optB88-vdW//rev-vdW-DF2 predicts that the reaction Ir(MeCp)(cod)* → Ir(cod)* + (MeCp)* on Ir(211) precovered with 5.5 H per nm² (1.82 nm² cell, cod: 1,5-cyclooctadiene) (remark: the same calculation in rev-vdW-DF2 missed its lab check on clean surfaces' barriers; an adsorbate's ring lies on the surface, and has nearly left its metal) has an activation barrier from the adsorbed reactant of 0.02 eV.
HSE06 gives an O vacancy with added SH near the interface of amorphous SiO2 on amorphous InGaZnO4 (0.8 Å into the amorphous InGaZnO4 from interface 1) (remark: one site in one model; the passivant doesn't stay bonded at the defect) a net spin moment (charge state +3) of 0.00 μB.
DD-PBE0 on r²SCAN geometries predicts that an extra Mn atom in fluorosilicate glass (SiOF) with 7% F (in charge state +1, EF = (E_VBM + E_CBM)/2, averaged over the most favourable site per cell) (remark: not checked against measurements; the glass is a bond-switching model) has a solution energy (against a free Mn atom) of -1.62 eV.
r²SCAN on r²SCAN+rVV10 geometries predicts that the reaction Si-O + H2 → Si-H + H-O of one molecule with one Si-O bond in densified a-SiO2 (one bond selected for low ETS, r = 1.65 Å, CN(attacked Si) = 4 O, CN(leaving O) = 2 Si, θ(Si–O–Si) = 123°) (remark: the same calculation in r2SCAN+rVV10 missed its lab check on reaction energies; the glass is a bond-switching model) has a reaction energy (from the free gas and the empty glass, negative if favourable) of 0.38 eV.